DFT results

1. CH2CHCCH adsorbed on the Mo(321) surface: rev-vdW-DF2 zero-point energy change on adsorption 0 eV, net Bader charge on the adsorbate -1.63 e, work function change on adsorption (one adsorbate per 1.11 nm²) -0.29 eV, highest harmonic wavenumber of the adsorbate 3017 cm-1